First-principles data

C6H4AgN3O3 (space group P-1, no. 2) was studied in r2SCAN+rVV10, where its C24 equals 10.6 GPa, its C25 equals 3.4 GPa, its C26 equals 1.7 GPa, its C34 equals 5.4 GPa, its C35 equals 14.1 GPa and its C36 equals 3.0 GPa.

SrLaCuO4 (space group I4mm) was studied in DFT (r2SCAN), where its C11 equals 271 GPa, its C12 equals 64.2 GPa, its C13 equals 101 GPa, its C33 equals 252 GPa, its C44 equals 76.6 GPa and its C66 equals 70.0 GPa.

CaMnF4 (space group P4/nbm) was studied in r2SCAN+U (remark: elastically unstable), where its C11 equals 134 GPa, its C12 equals 35.2 GPa, its C13 equals 46.8 GPa, its C33 equals 162 GPa, its C44 equals -20.7 GPa and its C66 equals 22.6 GPa.

Within DFT (r2SCAN), La8PtAg2 (space group C2/m, no. 12) is found to have a C44 of 20.9 GPa, a C55 of 13.4 GPa, a C66 of 16.1 GPa, a C15 of 0.4 GPa, a C25 of 2.3 GPa and a C35 of -6.1 GPa.

Within DFT (r2SCAN), Fe2Pd6Al (space group Fmmm, no. 69) is found to have a C44 of 85.7 GPa, a C55 of 39.8 GPa and a C66 of 86.2 GPa.

Within DFT (r2SCAN), CaLa3Pd4 (space group Im-3m, no. 229) is found to have a C11 of 109 GPa, a C12 of 52.9 GPa and a C44 of 16.3 GPa.

Sc3Zr3RhTe2 (space group P-62m, no. 189) was studied in DFT (r2SCAN), where its C11 equals 164 GPa, its C12 equals 81.5 GPa, its C13 equals 56.9 GPa, its C33 equals 150 GPa and its C44 equals 62.1 GPa.

Pt2NiAl (space group P4/mmm, no. 123) was studied in DFT (r2SCAN), where its C11 equals 348 GPa, its C12 equals 167 GPa, its C13 equals 181 GPa, its C33 equals 304 GPa, its C44 equals 127 GPa and its C66 equals 149 GPa.

Ba2InGe3 (space group Cm, no. 8) was studied in DFT (r2SCAN), where its C46 equals -4.0 GPa.

NaAl(SeO4)2 (space group C2/m, no. 12) was studied in DFT (r2SCAN), where its C44 equals 37.3 GPa, its C55 equals 22.2 GPa, its C66 equals 49.4 GPa, its C15 equals -11.7 GPa, its C25 equals -8.5 GPa and its C35 equals -5.7 GPa.

Within DFT (r2SCAN), MnPd2Cu (space group Fm-3m, no. 225) is found to have a C11 of 182 GPa, a C12 of 142 GPa and a C44 of 97.0 GPa.

Hf2ZrTiN4 (space group P2/m) was studied in DFT (r2SCAN), where its C11 equals 477 GPa, its C12 equals 145 GPa, its C13 equals 179 GPa, its C22 equals 485 GPa, its C23 equals 179 GPa and its C33 equals 456 GPa.